mBEEF run on MoPtNi2 (space group I4/mmm), (100) facet, 9.3 Å slab finished: work function = 4.92 eV
LDA run on Ga2TeSe (space group P63mc), Bi substituting for Te, under +0.8% of biaxial strain in the (0001) plane, 1 in 8 (remark: doubtful: it includes the strain energy of another functional's geometry) finished: substitution energy = 1.30 eV
r2SCAN run on Ni3Sn2Sb2 (space group Cm), (010) surface, 10.1 Å film finished: work function = 4.62 eV
PBEsol run on SnGeTe3 (space group Ima2), (010) surface, 18.9 Å film (remark: doubtful) finished: density of states within about 0.2 eV of the Fermi level = 0.212 states/eV per atom
r2SCAN run on TiCu4 (space group I4/m), (100) facet, 5.8 Å slab finished: work function = 4.51 eV
PBEsol+U run on CsMg2Zn2As3 (space group Pmmm) finished: computed widest gap near the Fermi level = 0.811 eV, computed gap between filled and empty levels = 0.811 eV
SG4 run on InAl4As4Sb (space group R3m), (11-20) facet, 8.3 Å slab (remark: doubtful: it includes the strain energy of another functional's geometry) finished: surface energy = 0.62 J/m²
r2SCAN run on PbGaBO4 (space group Pnma), neutral vacancy on the B sublattice, calculated in a cell of 28 atoms finished: net spin moment of the cell = 3 μB, largest spin moment on one atom = 0.787 μB
HSE06 run on HfZr2TiN4 (space group P-6m2), W substituting for Ti, 1 in 4 finished: density of states within about 0.4 eV of the Fermi level = 0.249 states/eV per atom
r2SCAN run on SnCd3SSe3 (space group Fmm2) finished: lattice constant a = 8.119 Å, lattice constant b = 8.128 Å, lattice constant c = 11.31 Å, density = 6.449 g/cm³, mean distance to the nearest neighbour = 2.784 Å, mean distance from S to its 6 nearest neighbours = 2.830 Å
PBEsol run on TiTaMoRu (space group F-43m), Sc incorporated on the Ta sublattice, substitution level 1/8 finished: substitution energy = 0.85 eV
MACE-MPA-0 (machine-learned potential) run on HfVO4 (space group C2/m) finished: shear modulus (Hill average) = 47.02 GPa, Young's modulus (Hill average) = 126.5 GPa, Poisson's ratio (Hill average) = 0.345, longitudinal speed of sound in a polycrystal = 5.732 km/s, transverse speed of sound in a polycrystal = 2.788 km/s, elastic Debye temperature = 392.4 K
r2SCAN+D3(BJ)-ATM run on In4GaAs3Sb2 (space group Cm), neutral vacancy on the Sb sublattice (next to 1 Ga and 3 In), 30-atom simulation cell, with respect to the elemental phases (remark: doubtful: it includes the strain energy of another functional's geometry) finished: formation energy = 2.13 eV
LDA run on MoS2Cl3 (space group P21/c), neutral Mo-on-Cl antisite (site 3 of 3), calculated in a cell of 24 atoms (remark: doubtful: the moment doesn't fit the electron count, so bands are partly filled on this k-mesh) finished: net spin moment of the cell = 0.819 μB, largest spin moment on one atom = 0.638 μB
vdW-DF-cx run on TiRhP (space group P-62m), (10-10) surface, 16.2 Å film (remark: doubtful: it includes the strain energy of another functional's geometry) finished: surface energy = 2.76 J/m²
HSEsol run on Ga2Al3N5 (space group C2/m), (010) facet, 8.2 Å slab finished: electron affinity = 2.17 eV